Calculated properties

With r2SCAN+U, we obtain for Sr₃Cr₂Si₃O₁₂ (Ia3̄d, #230) a formation energy per atom of -3.07 eV per atom.